- In₃GaS₄, freestanding sheet: HSE06 (remark: doubtful) electron affinity 4.07 eV
- HfTi₂N₃ (10-10) surface (space group P-3m1, no. 164), d_slab = 10.7 Å: MACE-MPA-0 (machine-learned potential) surface energy 2.53 J/m2
- Na2Ta2S5O (space group I4/mmm): SevenNet-l3i5 (machine-learned potential) (remark: doubtful: the cell and its end members may not have kept one structure) energy of mixing from NaTaO3 and NaTaS3 in the Pm-3m structure 18.81 meV/atom
- AlSc₂N₃ (space group Immm, no. 71): AM05 computed smallest direct gap 1.559 eV